Simulation summary

compound; symmetry; theory; result
VCl2F; C2/m; r2SCAN+U+rVV10 shifted to the HSE06 gap; "refractive index n along [010] at λ = 589 nm 1.80; index of refraction at 45° to the a-axis for a wavelength of 589 nm 1.91; refractive index at 589 nm at 29° to the c axis 2.23"
RbGdS₂; R-3m; r2SCAN+rVV10 shifted to the HSE06 gap; "real part of the refractive index at 589 nm with the electric field perpendicular to c 2.32; refractive index at 589 nm for light polarized along c 2.19"
Rb2Ag(SCN)3; P21/c; r2SCAN shifted to the HSE06 gap; "index of refraction at 33° to the a-axis for a wavelength of 589 nm 1.82; refractive index n along [010] at λ = 589 nm 1.86; refractive index at 589 nm at 51° to the c axis 1.87"
Na₆CeO₅; I4mm; r2SCAN shifted to the HSE06 gap; "real part of the refractive index at 589 nm with the electric field perpendicular to c 1.79; refractive index at 589 nm for light polarized along c 1.77"